Simulation summary

r2SCAN meta-GGA run on amorphous In-Zn oxide (In:Zn = 2:1), In atom (bonded to 6 O; 3.07 Å from the defect) at interstitial H (charge -1; as H on metal; nearest metals In at 1.9 Å, In at 2.0 Å, Zn at 2.9 Å, In at 3.1 Å and In at 3.1 Å) (remark: such values missed their lab check, which had only other elements; a learned potential made the glass; usually not the lowest form at this charge) finished: C_Q (e²qQ/h) of ¹¹⁵In = -192 MHz, quadrupole asymmetry parameter η = 0.18
LAK on r2SCAN geometries run on amorphous In-Ga-O with In:Ga = 2:1, In atom (bonded to 6 O; 3.77 Å from the defect) at an O vacancy (charge +2; the missing O was bonded to 2 In and 1 Ga; nearest metals Ga at 1.9 Å, In at 2.5 Å, In at 2.8 Å, In at 3.2 Å and In at 3.6 Å) (remark: such values missed their lab check, which had only other elements; a learned potential made the glass; includes a lasting rearrangement of the glass) finished: C_Q (e²qQ/h) of ¹¹⁵In = -323 MHz
r2SCAN with semicore states run on amorphous In-Ga-Zn oxide (In:Ga:Zn = 3:2:1), In atom (bonded to 6 O at 2.11 to 2.36 Å), defect-free, quenched sample 5 (remark: such values missed their lab check, which had only other elements; a learned potential made the glass) finished: C_Q (e²qQ/h) of ¹¹⁵In = 145 MHz
r2SCAN with semicore states run on amorphous In2O3, In atom (bonded to 5 O at 2.04 to 2.16 Å), defect-free, quenched sample 5 (remark: such values missed their lab check, which had only other elements; a learned potential made the glass) finished: C_Q (e²qQ/h) of ¹¹⁵In = 128 MHz